ZrTa₄C₅ (C2/m, No. 12), V_C× defect (next to 5 Ta and 1 Zr), 30-atom host supercell by DFT-r2SCAN → average outward movement of the atoms coordinating the defect site 0.088 angstrom, largest displacement magnitude among host-lattice atoms 0.115 angstrom
HfNb2 (P-3m1), (11-20) surface, 4.7 Å film by DFT-PBEsol (remark: doubtful) → near-Fermi-level density of states (DOS, window half-width ≈ 0.2 eV) 1.371 states/eV per atom
Ta2NbGe6 (C222), (001) surface, 6.8 Å film by DFT-PBEsol (remark: doubtful: it includes the strain energy of another functional's geometry) → E_surf 2.1 J/m^2
high-temperature barium metagermanate, (001) slab, slab thickness = 19.3 Å by DFT-r2SCAN → IP 5.4 eV
RbLaS₂ (R3̄m, No. 166), (112̄0) slab, slab thickness = 8.5 Å by PET-MAD-S 1.6 (machine-learned potential) → E_surf 0.7 J/m^2
HfZrS₃Te (P3m1, No. 156) by PBE+D3(BJ) → C33 46.03 GPa, C44 12.80 GPa, ν (Hill average) 0.223
RuCoAl₄ (R3̄m, No. 166) by DFT-r2SCAN → near-Fermi-level density of states (DOS, window half-width ≈ 0.4 eV) 0.491 states/eV per atom
Al₃NPAs (P3m1, No. 156), (112̄0) slab, slab thickness = 3.7 Å by DFT-r2SCAN → IP 5.8 eV
ZrTiSi₂O₈ (P4̄m2, No. 115) by DFT-HSE06 → calculated band gap 5.9 eV
reidite (zirconium(IV) silicate), (001) slab, slab thickness = 7.8 Å by DFT-PBEsol → ⟨d_NN⟩ 1.734 angstrom, distance between the top and bottom atomic planes of the slab 6.921 angstrom, shortest interatomic contact 1.658 angstrom
TiSnS₄ (Imma, No. 74), (110) slab, slab thickness = 5.1 Å by DFT-PBE → IP 6.1 eV
Ba₂ScTaO₆ (P4/mmm, No. 123), Hᵢ× defect, 30-site supercell, all Δμ = 0 relative to the elemental phases by DFT-PBE → formation enthalpy 3.1 eV
SnSSe (C2/m, No. 12), 2D slab, 2-layer slab by PBE+D3(BJ) → energy of cleavage 0.3 J/m^2
Ti₃Pt₂Pd₃Si₈ (Pm, No. 6), Pt_Pd× defect (6-fold site), 32-atom host supercell by DFT-PBEsol → average outward movement of the atoms coordinating the defect site -0.004 angstrom, largest displacement magnitude among host-lattice atoms 0.121 angstrom
Ti₂TaVSi₈ (C222, No. 21) by DFT-r2SCAN (remark: doubtful: it includes the strain energy of another functional's geometry) → enthalpy of formation -0.5 eV atom⁻¹
titanium (Ti), (0001)-oriented slab, about 14 Å thick, with silver in place of the outermost titanium by revPBE → near-Fermi-level density of states (DOS, window half-width ≈ 0.2 eV) 0.998 states/eV per atom